DFT results

[SevenNet-l3i5 (machine-learned potential)] CrGa12 [Im-3]: atomic volume = 17.6 A^3/atom
[PET-OMat-S (machine-learned potential)] ordered Mg0.5Zn0.5O [Cm], (001) biaxial strain, ε = -1.6%: energy difference ΔE with respect to the unstrained lattice = 3.578 meV per atom, ⟨σ_∥⟩ (tension positive) = -2.954 GPa